{"compound": "barium niobium oxide (Ba2Nb2O7)", "space_group": "C2/m, no. 12", "system": "-3% [010] uniaxial strain", "method": "GW (G0W0@PBEsol)", "calculated band gap [eV]": 5.73}
{"compound": "intermetallic Fe2AgAl3", "space_group": "P4/mmm, no. 123", "method": "N12", "net magnetic moment [μB per atom]": 0.09}
{"compound": "intermetallic ZrRhNiIn", "space_group": "F-43m, no. 216", "method": "MACE-MPA-0 (machine-learned potential)", "longitudinal speed of sound in a polycrystal [km/s]": 4.407, "transverse speed of sound in a polycrystal [km/s]": 1.826, "elastic Debye temperature [K]": 240.0}
{"compound": "ZrVW2", "space_group": "P4/mmm", "method": "HSE12", "calculated band gap [eV]": 0.00}
{"compound": "CaLi2AlS4", "space_group": "I-42m", "method": "PBEsol", "formation energy [eV per atom]": -1.28}
{"compound": "CsSrH2F", "space_group": "P4/mmm, no. 123", "method": "LDA", "lowest optical phonon at the zone centre (negative if imaginary) [cm⁻¹]": 17.99, "mean electronic relative permittivity": 3.182, "long-wavelength refractive index (mean over directions)": 1.784, "birefringence (extraordinary less ordinary index)": -0.012}
{"compound": "monoclinic arsenic telluride", "system": "-4.5% [001] uniaxial strain", "method": "LDA", "lowest optical phonon at the zone centre (negative if imaginary) [cm⁻¹]": 49.53}
{"compound": "In3AlNP3", "space_group": "Cm", "system": "+5.4% shear strain between [001] and [010]", "method": "r2SCAN", "remark": "without LO-TO splitting", "highest zone-center phonon frequency [cm⁻¹]": 498}
{"compound": "Mo3SnS7Te", "space_group": "P3m1, no. 156", "system": "+1% [1-100] uniaxial strain", "method": "HSE06+D3(BJ)", "volume [Å³ per atom]": 18.5}
{"compound": "zirconium hafnium carbide (Zr2HfC3)", "space_group": "Immm, no. 71", "method": "r2SCAN", "volume [Å³ per atom]": 12.9}
{"compound": "intermetallic ScPtNiSn", "space_group": "F-43m, no. 216", "method": "vdW-DF3-opt1", "volume [Å³ per atom]": 16.2}
{"compound": "2H-niobium diselenide", "space_group": "P6_3/mmc, no. 194", "system": "+3% shear deformation between [1-100] and [0001]", "method": "HSE06+D3(BJ)", "calculated band gap [eV]": 0.00, "experimental value": "unstrained NbSe2 (2H, P63/mmc): band gap 0 eV (a metal, no gap)"}